First-principles data

| formula | symmetry | case | functional | remark | result |
|---|---|---|---|---|---|
| NiSn3 | #176 | - | r2SCAN meta-GGA | - | volume per atom 21.8 Å^3/atom |
| Al4GeAs2Se | #111 | - | r2SCAN meta-GGA | - | modulus of elasticity in shear 40.8 GPa; Young modulus 102 GPa |
| Ag2Zn2SiO5 | #5 | - | r2SCAN meta-GGA | - | volume per atom 12.5 Å^3/atom |
| CuBeF4 | #14 | - | r2SCAN+U+rVV10 | - | formation energy per atom -2.66 eV per atom |
| Sn7Ir3O20 | Cmmm | temperature: 300 | Boltzmann equation in r2SCAN | without scattering by spins | average lattice thermal conductivity at 300 K (r2SCAN) 29.7 W/m-K; r2SCAN BTE phonon thermal conductivity κ_ph in the direction of poorest heat conduction at 300 K 26.82 W/m-K; κ_L,max/κ_L,min at 300 K (r2SCAN, BTE) 1.31 |
| Nb3Mo2TcAl2 | #5 | - | r2SCAN meta-GGA | - | width of the photon-energy interval showing hyperbolic behaviour 0.00 eV; chroma C* 1; CIELAB L* 80; a* 0.00; b* -1; minimum plasma energy over polarizations 2.54 eV |
| BaNiO2 | #63 | temperature: 600, bands: hse06, carriers: holes, doping: 19 | AMSET without the carriers' screening of phonons (r2SCAN's bands fitted to HSE06's, with spin-orbit coupling) | - | p-type carrier mobility at 600 K computed with AMSET 1 cm²/(V s); AMSET hole mobility along the second-best axis at 600 K 0.0 cm²/(V s); fraction of hole scattering due to polar phonons in the pure crystal at 600 K 96 %; Fröhlich scattering rate for holes in the pristine material at 600 K 1194.6 per ps; hole drift mobility μ computed using AMSET at a carrier density of 10¹⁹ cm⁻³ and 600 K 1 cm²/(V s); hole conductivity σ_p from AMSET (10¹⁹ holes/cm³, 600 K) 1 S/cm |
| LiGe(211) | #123 | - | r2SCAN meta-GGA | - | work function Φ 3.76 eV |
| BaV4O11(110) | #36 | - | r2SCAN+U | - | surface energy 0.12 J m⁻² |
| GdV2O4 | Fddd | - | r2SCAN+U | - | modulus of elasticity in shear 71 GPa; Young modulus 188 GPa |
| PbCu2O2 | #15 | temperature: 600, bands: hse06, carriers: holes, doping: 19 | AMSET without the carriers' screening of phonons (r2SCAN's bands fitted to HSE06's, with spin-orbit coupling) | - | p-type carrier mobility at 600 K computed with AMSET 1 cm²/(V s); AMSET hole mobility along the second-best axis at 600 K 1 cm²/(V s); fraction of hole scattering due to polar phonons in the pure crystal at 600 K 96 %; Fröhlich scattering rate for holes in the pristine material at 600 K 485.1 per ps; hole drift mobility μ computed using AMSET at a carrier density of 10¹⁹ cm⁻³ and 600 K 1 cm²/(V s); hole conductivity σ_p from AMSET (10¹⁹ holes/cm³, 600 K) 2 S/cm |
| Y2Be2(BO3)3(OH)·H2O | P1 | - | r2SCAN, static, by perturbation theory | - | max. static d_eff (all polarizations parallel) 2.80 pm/V; powder-averaged static SHG coefficient 1.61 pm/V |